First-principles data

Ba4P2I (space group R-3m) by r2SCAN+rVV10 → total magnetic moment per atom 0.0 μB/atom